Within HSE06, C on O's site next to Zr on Hf's site in HfO2 (Pca21) (charge +1, spin 1/2, on the O site with 4 Hf at a mean 2.18 Å, about C1 symmetry, nucleus: Hf with 6 O at 2.02 to 2.35 Å and 1 C at 2.52 Å, 2.52 Å from the atom with the most spin) (remark: the electron may be partly the host's own; the isotropic part lacks core polarization) is found to have a smallest-magnitude principal value of the ¹⁷⁷Hf hyperfine tensor of 21.1 MHz, a principal component of A(¹⁷⁷Hf) with the second-largest magnitude of 21.9 MHz and a ¹⁷⁷Hf HFC principal value A<sub>ii</sub> (greatest in magnitude) of 42.2 MHz. An Al-site vacancy complexed with Hf at the Al position (V<sub>Al</sub>–Hf<sub>Al</sub>) in alpha-Al<sub>2</sub>O<sub>3</sub> (charge -3, spin 1/2, about C1 symmetry, nucleus: Hf with 6 O at 1.91 to 2.26 Å, part of the defect and with the most spin) was studied in HSE06 (remark: hardly checked against measurements for such a metal; the orbital term is left out, and may be large; the isotropic part lacks core polarization), where its smallest-magnitude principal value of the ¹⁷⁷Hf hyperfine tensor equals -96.7 MHz, its principal component of A(¹⁷⁷Hf) with the second-largest magnitude equals -100 MHz and its ¹⁷⁷Hf HFC principal value A<sub>ii</sub> (greatest in magnitude) equals -159 MHz.